Calculated properties

1. Ti (space group Fm-3m): DFT-PBE density of states within about 0.2 eV of the Fermi level 1.731 states/eV per atom, mean Fermi velocity 3.358 10⁵ m/s, shear modulus (Hill average) 36.91 GPa, Young's modulus (Hill average) 99.54 GPa, elastic constant C11 134.3 GPa, elastic constant C12 96.91 GPa [expt.: Ti (P63/mmc): shear modulus 45 GPa (298 K, annealed), Young's modulus 103 GPa (298 K, wire)]